Crystal & Space group & Theory & Remark & ΔH_f [eV atom⁻¹] & experimental value \\
\hline
cubic Ti7Ag & Fm-3m, No. 225 & PET-OMAD-S (machine-learned potential) & - & 0.07 & - \\
tetragonal Pt4Rh3Mo & I4/mmm, No. 139 & vdW-DF & doubtful: it includes the strain energy of another functional's geometry & -0.10 & - \\
rhombohedral ordered Hg0.5Cd0.5S0.5Te0.5 & R3m, No. 160 & DFT-r2SCAN & - & -0.36 & - \\
tetragonal SnNa2H5F & I4mm, No. 107 & DFT (LDA) & - & -0.47 & - \\
orthorhombic CdLi2GeSe2Te2 & Fmm2, No. 42 & SevenNet-0 (machine-learned potential) & - & -0.65 & - \\
Na2O & P-3m1 & DFT-r2SCAN & - & -1.19 & Na2O (Fm-3m): formation enthalpy = -414.22 kJ/mol (298.15 K) \\
triclinic ordered MoS1.5Te0.25Se0.25 & P1, No. 1 & DFT (LDA) & doubtful: it includes the strain energy of another functional's geometry & -0.94 & - \\
cubic Co4RuMo & F-43m, No. 216 & PET-OMat-S (machine-learned potential) & - & 0.06 & - \\
Pd2Cu7Sn3 & Imm2 & DFT (LDA) & doubtful: it includes the strain energy of another functional's geometry & -0.09 & - \\
tetragonal Sn2TeO5 & P-42_1c, No. 114 & SevenNet-0 (machine-learned potential) & - & -1.12 & - \\
VAu & P4/mmm & SCAN & doubtful: it includes the strain energy of another functional's geometry & -0.24 & - \\
tetragonal SnAg4Te4 & I-42m, No. 121 & vdW-DF-C09 & doubtful: it includes the strain energy of another functional's geometry & 0.16 & - \\
NaAgI6 & P-1 & DFT-HSE06 & - & -0.46 & - \\
cubic ordered Fe2CoSi0.25Ge0.75 & P-43m, No. 215 & AM05 & doubtful: it includes the strain energy of another functional's geometry & -0.26 & - \\
cubic ZnCo2Fe & Fm-3m, No. 225 & BEEF-vdW & - & -0.04 & - \\
tetragonal InTlPt4Hf4Sb2 & I-4, No. 82 & DFT (LDA) & doubtful: it includes the strain energy of another functional's geometry & -0.87 & - \\
tetragonal Na2CsAsO4 & I-42m, No. 121 & DFT-PBEsol & - & -1.74 & - \\
Na3FeO4 & I4/mmm & DFT-PBEsol & not the ground state & -1.24 & - \\
tetragonal Al6CuPt & P4/mmm, No. 123 & PET-OMat-S (machine-learned potential) & - & -0.29 & - \\
Y4Hf3Ge3O18 & Cm & DFT-PBEsol & - & -2.96 & - \\
trigonal ordered AgIn0.5Ga0.5O2 & P312, No. 149 & DFT-r2SCAN & - & -1.34 & - \\
tetragonal InAu2Gd2 & P4/mbm, No. 127 & DFT-r2SCAN & - & -0.86 & - \\
hexagonal Mg3Ni2Y & P6/mmm, No. 191 & DFT-HSE06 & - & -0.14 & - \\
Mn5Ta & P-62m & DFT-r2SCAN & - & 0.09 & - \\
Ba6AlBiSb & P-6 & PET-OMat-S (machine-learned potential) & - & -0.57 & - \\
LiMnBi & P4/nmm & DFT-HSE06 & not the ground state; doubtful: it includes the strain energy of another functional's geometry & -0.27 & - \\
orthorhombic AlGaSe3 & Cmc2_1, No. 36 & r²SCAN+D4 & doubtful: it includes the strain energy of another functional's geometry & -0.83 & - \\
Mg3YLu2Ir2Au & Amm2 & vdW-DF-C09 & doubtful: it includes the strain energy of another functional's geometry & -0.66 & - \\
rhombohedral ZrSrSb2 & R-3m, No. 166 & MACE-MPA-0 (machine-learned potential) & - & -0.82 & - \\
NbCoPtAl & F-43m & DFT-r2SCAN & - & -0.56 & - \\
orthorhombic Ga2AlPd3Gd3 & Amm2, No. 38 & DFT-PBEsol & - & -0.88 & - \\
Ta4NbMo5 & P4/mmm & DFT-PBEsol & - & -0.18 & - \\